{"formula": "ZnPd₂Pt₅", "sg": "C2/m, #12", "xc": "GGA-PBEsol", "density of states within about 0.4 eV of the Fermi level [states/eV per atom]": 0.990}
{"formula": "MoZrS₂Te₂", "sg": "Cm, #8", "xc": "BEEF-vdW", "density of states within about 0.4 eV of the Fermi level [states/eV per atom]": 0.639}
{"formula": "D03-ordered triiron aluminide", "xc": "BEEF-vdW", "density of states within about 0.4 eV of the Fermi level [states/eV per atom]": 0.960, "spin polarisation near the Fermi level [%]": -45.76, "largest spin moment on one atom [μB]": 2.411, "experiment": "ordered moment = 2.14 μB (for Fe, Fe I site)"}
{"formula": "Al₃Ga₂NiSc₃", "sg": "P31m, #157", "xc": "r²SCAN", "density of states within about 0.4 eV of the Fermi level [states/eV per atom]": 0.295}
{"formula": "Ni3Ag3Al2", "sg": "Pmm2", "xc": "GGA-PBEsol", "density of states within about 0.4 eV of the Fermi level [states/eV per atom]": 0.579}
{"formula": "Pd₂TiHf₃", "sg": "P4mm, #99", "case": "neutral V_Pd center (13-fold site), 24-atom cell", "xc": "GGA-PBEsol", "density of states within about 0.4 eV of the Fermi level [states/eV per atom]": 0.787}
{"formula": "Cu₂C₃S₃", "sg": "P-1, #2", "case": "Pt_S center (site 2 of 3), 1 in 12", "xc": "r2SCAN-L", "density of states within about 0.4 eV of the Fermi level [states/eV per atom]": 0.258}
{"formula": "Ni₁₁PtFe₂Mn₂", "sg": "P2/m, #10", "case": "Co_Fe center, 1 in 4", "xc": "r²SCAN", "density of states within about 0.4 eV of the Fermi level [states/eV per atom]": 0.593, "spin polarisation near the Fermi level [%]": -49.96, "net spin moment of the cell [μB]": 42.44, "largest spin moment on one atom [μB]": 3.675}
{"formula": "Hf₅Se₈", "sg": "C2/m, #12", "xc": "OFR2", "density of states within about 0.4 eV of the Fermi level [states/eV per atom]": 0.403}
{"formula": "Zn₄Zr₅Sc", "sg": "P4/mmm, #123", "case": "Hg_Zn center (site 1 of 2), 1 in 16", "xc": "GAM", "density of states within about 0.4 eV of the Fermi level [states/eV per atom]": 0.814}
{"formula": "NiCo₂Rh", "sg": "P4mm, #99", "case": "neutral Co_Ni center, 32-atom cell", "xc": "GGA-PBEsol", "density of states within about 0.4 eV of the Fermi level [states/eV per atom]": 1.318, "spin polarisation near the Fermi level [%]": -30.95, "net spin moment of the cell [μB]": 37.41, "largest spin moment on one atom [μB]": 1.777}
{"formula": "Sc3Sn", "sg": "Pm-3m", "xc": "SCAN", "density of states within about 0.4 eV of the Fermi level [states/eV per atom]": 1.544}
{"formula": "Bi₂Ti₆N", "sg": "P-3m1, #164", "case": "neutral Biᵢ center, 27-atom cell", "xc": "r2SCAN+D3(BJ)", "density of states within about 0.4 eV of the Fermi level [states/eV per atom]": 0.762}
{"formula": "IrTaSi", "sg": "Pnma, #62", "case": "Ag_Ir center, 25% Ag", "xc": "r2SCAN+rVV10+SOC", "density of states within about 0.4 eV of the Fermi level [states/eV per atom]": 0.417}
{"formula": "Ga₂VO₄", "sg": "Imma, #74", "xc": "HSE", "density of states within about 0.4 eV of the Fermi level [states/eV per atom]": 0.066, "largest spin moment on one atom [μB]": 2.315}
{"formula": "americium oxybromide", "sg": "P4/nmm, #129", "xc": "r²SCAN", "remark": "doubtful", "density of states within about 0.4 eV of the Fermi level [states/eV per atom]": 0.762, "spin polarisation near the Fermi level [%]": 100}
{"formula": "ZnCu₈La₃", "sg": "P3m1, #156", "case": "neutral Zn_Cu center (next to 6 Cu, 5 La and 1 Zn), 36-atom cell", "xc": "HSE12s", "density of states within about 0.4 eV of the Fermi level [states/eV per atom]": 0.457}
{"formula": "NbHf₃N₄", "sg": "R-3m, #166", "xc": "HSE", "remark": "doubtful", "density of states within about 0.4 eV of the Fermi level [states/eV per atom]": 0.284}
{"formula": "La₃SeS₂", "sg": "P-3m1, #164", "xc": "TM", "density of states within about 0.4 eV of the Fermi level [states/eV per atom]": 0.568}
{"formula": "AlPdPt₂", "sg": "Fmmm, #69", "xc": "HSE", "density of states within about 0.4 eV of the Fermi level [states/eV per atom]": 0.403}
{"formula": "Hf4CrN3", "sg": "P63/mmc", "xc": "AM05", "density of states within about 0.4 eV of the Fermi level [states/eV per atom]": 0.494, "spin polarisation near the Fermi level [%]": 5.76, "largest spin moment on one atom [μB]": 2.371}
{"formula": "In₂Cu₉Mg", "sg": "C2/m, #12", "xc": "r²SCAN", "density of states within about 0.4 eV of the Fermi level [states/eV per atom]": 0.363}
{"formula": "Cu₂CaO₃", "sg": "Pmmn, #59", "case": "Pd_Ca center, 1 in 8", "xc": "HSE03", "remark": "doubtful: the cells may differ in a second way, such as a distortion that only some of them made, so their differences needn't come from the stated change", "density of states within about 0.4 eV of the Fermi level [states/eV per atom]": 0.177}
{"formula": "AlTa₂", "sg": "I4₁/amd, #141", "case": "Ti_Ta center (next to 6 Al and 6 Ta), 1 in 16", "xc": "rev-vdW-DF2", "density of states within about 0.4 eV of the Fermi level [states/eV per atom]": 0.554}